Ga2Al3P2Sb3 [R3m] by PBEsol0 → calculated smallest direct gap 1.654 eV
monoclinic HgCdSr4As4 [Cm, no. 8] by SG4 → energy of formation -0.89 eV per atom
Pt2AuZn3 [P4/mmm], at 1.5 GPa by OFR2 → density of states within about 0.2 eV of the Fermi level 0.259 states/eV per atom
tetragonal PbSr4S5 [I4/mmm, no. 139] by DFT (LDA) → volume 25.5 Å³ per atom
tetragonal Na2Cs2OIBr [I4mm, no. 107] by DFT (r2SCAN) → volume 32.8 Å³ per atom
Co2Si [Fm-3m] by hybrid DFT (HSE06) → net moment 0.42 μB per atom
monoclinic ordered Si0.5Ge1.5C3 [Cm, no. 8] by GFN1-xTB (tight binding) → hole mass (harmonic mean over directions) 0.320 m_e, highest zone-centre vibration of the computed cell 865.8 cm⁻¹
tetragonal AgPd2V [P4/mmm, no. 123] by DFT-PBEsol → resistivity at 300 K 20.6 μΩ cm
hexagonal Ta4C2PS [P-6m2, no. 187] by hybrid DFT (HSE06) → calculated band gap 0.00 eV
Ni6GeAs [P4/mmm] by DFT-PBEsol → lowest optical phonon at the zone centre (negative if imaginary) 123.5 cm⁻¹, resistivity from phonons at 300 K (in the basal plane) 25.14 μΩ cm, resistivity from phonons at 300 K (along c) 36.30 μΩ cm, electron-phonon coupling constant λ 0.210, electrons' mean free path at 300 K 6.363 nm
trigonal BaLi2Se2 [P-3m1, no. 164] by DFT-PBEsol (remark: doubtful: two programs disagree under PBEsol) → lattice thermal conductivity along the c axis at 300 K 4.954 W/(m K)
orthorhombic Au5Ti [Cmmm, no. 65] by DFT (r2SCAN) → net moment 0.17 μB per atom